Calculated properties

| formula | symmetry | method | mean phonon frequency (W) [cm-1] | mean phonon frequency (B) [cm-1] |
|---|---|---|---|---|
| hR24-tungsten triboride | R-3m | r2SCAN meta-GGA | 179 | 680 |